At the PBEsol on HSE06 geometries level, F_O-Ca_Zr in baddeleyite (ZrO2) (charge 0, spin 1/2, on the O site with 3 Zr at a mean 2.09 Å, about C1 symmetry, nucleus: O with 1 O at 2.13 Å and 4 Zr at 2.22 to 2.35 Å, 2.13 Å from the atom with the most spin) (remark: this charge is never the stable one) shows an isotropic ¹⁷O hyperfine constant A_iso of -48.5 MHz, an anisotropic ¹⁷O hyperfine coupling constant b (A∥ = a + 2b) of -55.2 MHz, a nuclear quadrupole coupling constant of ¹⁷O of -5.40 MHz and a ∫(ρ↑ − ρ↓) dV over the atom's Voronoi cell of 0.354 electrons.
According to ωB97M-V/SMD//B3LYP-D4, F⁻-induced Si–Ge bond scission in the SiGe model cluster SiH2(GeH3)-GeH3 in water (1 explicit waters beyond the reactants, c(etchant) = 1 mol/L, associative) (remark: this method missed its lab check; no saddle was found, so a constrained structure stands in for it; with so few waters the separated reactants lie too high, so the etchant seems too reactive) has a relative electronic energy of TS2 (Si-Ge scission, separated reactants as zero) of -8.0 kJ mol⁻¹ and an E_elec of the Si–O bond-forming transition state TS3 relative to the sum of the isolated reactant energies of -6.2 kJ mol⁻¹.
According to HSE06 on r²SCAN geometries, V_Ga at the Sb core of the 30° Shockley partial dislocation in GaSb (space group F-43m) (Burgers vector 1/6⟨112⟩, line along ⟨110⟩, glide plane (111), core structure: glide set, with its core atoms paired along the line, one defect per 17.3 Å of line) (remark: the same calculation in r2SCAN missed its lab check in Si; includes the potential of a charged line, which depends on the cell; an electronic state is unsure) has a defect–dislocation interaction energy at E_F = E_g/2 above the VBM, attraction counted as positive, charge -2 at the core and -3 in bulk of 1.00 eV, a dislocation binding energy of the defect with charge -1, positive if attractive of 1.08 eV, a dislocation binding energy of the defect with charge -2, positive if attractive of 1.00 eV and a dislocation binding energy of the defect with charge -3, positive if attractive of 0.86 eV.
According to PBEsol on HSE06 geometries, V_O-Ge_La in hexagonal La2O3 (charge 0, spin 1/2, on the O site with 4 La at a mean 2.39 Å, about Cs symmetry, nucleus: La with 7 O at 2.34 to 2.94 Å, 3.89 Å from the atom with the most spin, mean of 2 alike) (remark: this charge is never the stable one) has a ∫(ρ↑ − ρ↓) dV over the atom's Voronoi cell of 0.018 electrons.
At the ωB97M-V//ωB97X-D3(BJ) level, gaseous ScPhCl2 (name: dichloro(phenyl)scandium) shows a C 2p weight in the hole orbital created by vertical ionization of 96 % and an RMS radius of the vertically ionized orbital of 1.9 Å.
At the HSE06 on r²SCAN geometries level, ZnSe (F-43m) with a substitutional iodine concentration of 1.4×10²¹ cm⁻³ (6.25% of the selenium sublattice) (neutral dopants arranged periodically, fixed undoped r2SCAN cell, without spin-orbit interaction) (remark: not checked against measurements) shows an E_F − E_C (rigid-band approximation, undoped host at the same electron concentration) of 1.405 eV and an electronic density of states at E_F from the undoped band structure, rigidly filled with the same number of conduction electrons of 5.7e+21 per eV per cm³.
According to LAK on r²SCAN geometries, a Ga atom (bonded to 5 O; to 4 O without the defect; 2.76 Å from the defect) at an O vacancy holding one H (charge -1; as H on metal; the missing O was bonded to 2 In and 1 Zn; nearest metals In at 1.5 Å, In at 1.8 Å, Zn at 2.1 Å, Ga at 3.3 Å and Zn at 3.5 Å) in low-density amorphous structure of InGaZnO4 at 5.24 grams per cubic centimetre (remark: such values missed their lab check; a learned potential made the glass; it may ionize in a larger cell; metals trap two of the electrons, and in HSE06 such forms are almost never as stable as charge +1) has a ⁷¹Ga QCC (C_Q) of -22.1 MHz.
According to HSE06 on r²SCAN geometries, an O atom (bonded to 3 Ga; 3.72 Å from the defect) at an O vacancy holding one H (charge +1; as H on metal; the missing O was bonded to 3 Ga and 1 Zn; nearest metals Ga at 1.7 Å, Ga at 2.1 Å, Ga at 2.3 Å, Zn at 2.8 Å and Ga at 3.5 Å) in Ga-Zn-O in the amorphous phase (Ga:Zn at. ratio 5:1) (remark: such values missed their lab check; a learned potential made the glass; the sign means little, as η is near 1) has a ¹⁷O NMR quadrupolar coupling parameter C_Q of 4.69 MHz.